First-principles data

crystal  space group  case  functional  remark  result
amorphous Al2O3 with 7.2 OH per nm²  -  reaction [C5H7O2]* + Mo(PhEt)2 → [C5H7O2]Mo(PhEt)* + PhEt (Mo(PhEt)2 = bis(ethylbenzene)molybdenum) at a full inhibitor layer of acetylacetone (enol) (bound by Hacac + OH* → C5H7O2* + H2O; 3.6 per nm²), less one molecule per cell,, 1.11 nm² cell, gas at 10 Pa  transition-state theory on rev-vdW-DF2//r2SCAN+rVV10  not checked against measurements; one patch of a glass that a learned potential made; the slab has a lower form; with estimated vibrations  Arrhenius activation energy of desorption of the gaseous product (250 °C) 0.51 eV; log10 of the rate constant of desorption of the gaseous product in s⁻¹ (250 °C) 11.8
the reaction CH3CNCH3* → CH3NCCH2* + H* on Ru/Si-terminated CsCl-type RuSi(110)  -  -  harmonic transition-state theory on RPBE//rev-vdW-DF2  -  log10 of the forward rate constant in s⁻¹ (200 °C) -2.0; log10 of the forward rate constant in s⁻¹ (300 °C) 0.3; log10 of the forward rate constant in s⁻¹ (400 °C) 1.9; log10 of the backward rate constant in s⁻¹ (300 °C, per site at unit coverages) 8.9
(-111)-oriented monoclinic HfO2 after surface hydroxylation (2.3 × 10¹⁴ terminal and 2.3 × 10¹⁴ bridging OH groups/cm²)  -  In atom (bonded to 3 C, and to O of the surface) of intact adsorbed InMe3, coverage = 0.76/nm2  r2SCAN on r2SCAN+rVV10 geometries  -  Bader charge of In (ground state) 1.44 e; Bader charge of In (with the core hole, counting its charge) 1.79 e; adsorbate's gain of Bader electrons with the core hole (which overstates the charge transfer) 0.23
a-Ga-Zn-O (cation ratio Ga:Zn = 5:1)  -  Ga atom (bonded to 4 O; 3.50 Å from the defect) at interstitial H (charge -1; as a hydroxyl; nearest metals Ga at 2.3 Å, Ga at 2.4 Å, Ga at 2.4 Å, Ga at 2.9 Å and Ga at 3.0 Å)  LAK on r2SCAN geometries  such values missed their lab check; a learned potential made the glass; metals trap two of the electrons, and in HSE06 such forms are almost never as stable as charge +1  quadrupole coupling C_Q of ⁷¹Ga 33.9 MHz
a-In-Ga-O (cation ratio In:Ga = 1:5)  -  O atom (bonded to 2 In and 2 Ga; 3.37 Å from the defect) at an O vacancy holding one H (charge -1; as H on metal; the missing O was bonded to 3 Ga; nearest metals Ga at 1.6 Å, In at 1.8 Å, Ga at 2.1 Å, Ga at 3.1 Å and Ga at 3.4 Å)  r2SCAN  such values missed their lab check; a learned potential made the glass; metals trap two of the electrons, and in HSE06 such forms are almost never as stable as charge +1  quadrupole coupling C_Q of ¹⁷O 1.85 MHz; field-gradient asymmetry η 0.66
CaRhIn  Pnma  r2SCAN-relaxed structure, b < a < c  LAK  -  ballistic conductance per area (across the (111) plane) 0.540 ×10¹⁵ S/m²
gas-phase electron-impact dissociative ionization GeH2F + e⁻ → H⁺ + GeHF + 2e⁻  -  -  ωB97M-V//ωB97X-D3(BJ)  not checked against measurements  thermochemical threshold energy at 0 K 15.22 eV
low-density a-InGaZnO4 model with ρ = 5.53 g·cm⁻³  -  O atom (bonded to 2 In and 2 Zn at 1.91 to 2.49 Å), no defects, quench #7  LAK on r2SCAN geometries  such values missed their lab check; a learned potential made the glass  quadrupole coupling C_Q of ¹⁷O 2.82 MHz
reaction Si(CH3)2(N(C(CH3)(NCH3))(CH3))* → Me-amd* + Si(CH3)2* on Cu(111)  -  Me-amd: N,N'-dimethylacetamidinate  harmonic transition-state theory on RPBE//rev-vdW-DF2  -  log10 of the forward rate constant in s⁻¹ (200 °C) 6.6; log10 of the forward rate constant in s⁻¹ (300 °C) 7.7; log10 of the forward rate constant in s⁻¹ (400 °C) 8.5; log10 of the backward rate constant in s⁻¹ (300 °C, per site at unit coverages) 7.7
solid Ga(C3H9Sb)Cl3 (C3H9Sb has SMILES [CH3][Sb]([CH3])[CH3])  -  molecular crystal, space group Pnma, 4 formula units per primitive cell  PBE0-D4//rev-vdW-DF2  the same calculation in rev-vdW-DF2 missed its lab check on differences between like compounds  static sublimation energy (no vibrations) 131.1 kJ/mol; sublimation enthalpy at 298 K 125.0 kJ/mol; D4 dispersion part of the static sublimation energy 96.7 kJ/mol
a-In-Zn-O (cation ratio In:Zn = 1:3)  -  Zn atom (bonded to 5 O at 1.96 to 2.32 Å), no defects, quench #4  r2SCAN with semicore states  such values missed their lab check; a learned potential made the glass  quadrupole coupling C_Q of ⁶⁷Zn -23.0 MHz
the reaction Pt(CH3)3(Cp)* + H* → Pt(CH3)3* + CpH* on Si-terminated PtSi(011) (axes b < a < c)  -  -  RPBE//rev-vdW-DF2  this method puts whole depositions too far uphill  reaction energy (each species adsorbed separately) -1.82 eV
HfSb2  Pnnm  r2SCAN structure, axes c < a < b  LAK  -  mean Fermi velocity 4.26 ×10⁵ m/s
metathesis reaction ReCl5 + AlH3 → ReHCl4 + AlH2Cl in the gas phase  -  -  ωB97M-V//ωB97X-D3(BJ)  not checked against measurements; strong spin-orbit coupling is left out  reaction enthalpy at 298 K -108.5 kJ/mol; Gibbs energy of reaction at 100 °C and 1 bar -120.5 kJ/mol; Gibbs energy of reaction at 200 °C and 1 bar -123.6 kJ/mol; Gibbs energy of reaction at 300 °C and 1 bar -126.6 kJ/mol; Gibbs energy of reaction at 400 °C and 1 bar -129.5 kJ/mol
AlSb  F-43m  Si_Sb, [defect] = 1×10²⁰ cm⁻³, q = -1, ignoring scattering from mobile carriers  HSE06 (partly with r2SCAN force constants) + T-matrix and Boltzmann transport  the same calculation in r2SCAN missed its lab check on dopants that give free carriers  mean phonon-defect scattering rate from the mass change alone (0.5 THz) 0.035 ns⁻¹; mean phonon-defect scattering rate from the mass change alone (1 THz) 0.57 ns⁻¹; mean phonon-defect scattering rate from the mass change alone (1.5 THz) 3.4 ns⁻¹; mean phonon-defect scattering rate from the mass change alone (2 THz) 14 ns⁻¹; mean phonon-defect scattering rate from the mass change alone (3 THz) 69 ns⁻¹
unsupported (0001) nanosheet of 4 cation layers taken from the wurtzite polymorph of AlN (P6_3mc)  -  2×2 cell, with 1 × (N³⁻ added on the positive face and N³⁻ taken off on the negative face) per 33 Å² cell  r2SCAN on r2SCAN+rVV10 geometries  not checked against measurements; unsure, as the film's gap is nearly or fully closed in r2SCAN+rVV10  surface energy (mean of both faces) 3.40 J/m2; energy relative to the bulk wurtzite (P63mc) phase 883.3 meV per cation; vacuum level at the polarization's positive face minus that at its negative face -0.03 eV